Calculated properties

## LiNbO3-type zinc tin trioxide(11-26) surface
r2SCAN+rVV10 results
remark: may be polar
E_surf: 1.87 J/m²

## hexagonal intermetallic LaPd2Ga3(30-31) surface (P6/mmm)
DFT-PBEsol results
E_surf: 1.31 J/m²

## triclinic zirconium zinc oxide (Zr6ZnO) (P-1), (1-12) surface plane
DFT-r2SCAN results
E_surf: 1.61 J/m²

## tetragonal Ga7Ag16TlB8Se32(103) surface (I-4)
DFT-r2SCAN results
remark: may be polar
E_surf: 0.47 J/m²

## orthorhombic intermetallic Ti3W13(131) surface (Amm2)
DFT-r2SCAN results
E_surf: 3.54 J/m²

## PbSb4Te7 (P-3m1), (10-14) surface
r2SCAN+rVV10 results
E_surf: 0.38 J/m²

## orthorhombic yttrium aluminum silicide (Y2Al3Si4) (Cmce), (111) surface plane
DFT-r2SCAN results
E_surf: 0.95 J/m²

## orthorhombic intermetallic YAu(010) surface (Cmcm)
r2SCAN+rVV10 results
E_surf: 1.23 J/m²

## Sc16O15 (R-3m), (11-26) surface
r2SCAN+rVV10 results
E_surf: 1.52 J/m²

## triclinic strontium tin nitride (Sr4SnN4) (P-1), (101) surface plane
DFT-r2SCAN results
E_surf: 0.82 J/m²

## rhombohedral manganese iron silicide (Mn3Fe3Si2) (R3m), (01-15) surface plane
DFT-r2SCAN results
E_surf: 2.00 J/m²

## hexagonal cadmium(II) sulfide(11-20) surface (P63mc)
DFT-r2SCAN results
E_surf: 0.46 J/m²

## Heusler AlTiCu2(110) surface
DFT-r2SCAN results
E_surf: 1.96 J/m²

## tetragonal tantalum telluride (Ta3Te2) (I4/mmm), (001) surface plane
DFT (LDA) results
E_surf: 0.15 J/m²

## triclinic Mg3Al4Rh(HPO4)4(PO4)4·8H2O(001) surface (P1)
DFT-r2SCAN results
remark: may be polar
E_surf: 0.66 J/m²

## calcite-type zinc(II) carbonate(10-14) surface
DFT-r2SCAN results
E_surf: 0.49 J/m²

## tetragonal platinum germanide (Pt3Ge) (I4/mcm), (101) surface plane
DFT-r2SCAN results
E_surf: 1.33 J/m²

## cubic intermetallic Nb3Rh(110) surface (Pm-3n)
r2SCAN+rVV10 results
E_surf: 3.13 J/m²

## antiperovskite TlTi3C(111) surface
DFT-r2SCAN results
E_surf: 2.22 J/m²

## monoclinic europium zinc arsenide (Eu2Zn2As3) (C2/m), (100) surface plane
r2SCAN+rVV10 results
E_surf: 0.74 J/m²

## cubic Ti3SbH(221) surface (Pm-3m)
DFT-PBEsol results
E_surf: 1.71 J/m²

## SrAgSb (P63/mmc), (10-11) surface
DFT-r2SCAN results
E_surf: 0.66 J/m²

## monoclinic Pb2P3O10(110) surface (Cm)
DFT-r2SCAN results
E_surf: 0.44 J/m²

## cubic intermetallic Y4RhAg(110) surface (F-43m)
r2SCAN+rVV10 results
E_surf: 1.34 J/m²

## orthorhombic rhodium tin sulfide (RhSnS) (Pbca), (010) surface plane
DFT-r2SCAN results
E_surf: 0.97 J/m²

## orthorhombic rubidium metavanadate(130) surface (Pbcm)
DFT-r2SCAN results
E_surf: 0.31 J/m²

## cubic iron germanide (Fe13Ge3) (Pm-3m), (111) surface plane
DFT-r2SCAN results
E_surf: 2.08 J/m²

## monoclinic magnesium cadmium selenide (Mg2CdSe3) (Cc), (101) surface plane
DFT-r2SCAN results
E_surf: 0.48 J/m²

## hexagonal intermetallic SrMg5(20-21) surface (P6/mmm)
DFT-r2SCAN results
E_surf: 0.73 J/m²

## Sc4Te2Se3 (C2/m), (001) surface
DFT-r2SCAN results
E_surf: 0.33 J/m²

## tetragonal intermetallic Fe11Ir5(101) surface (P4/mmm)
DFT-r2SCAN results
E_surf: 2.51 J/m²

## K3SbTe3 (P213), (310) surface
r2SCAN+rVV10 results
E_surf: 0.31 J/m²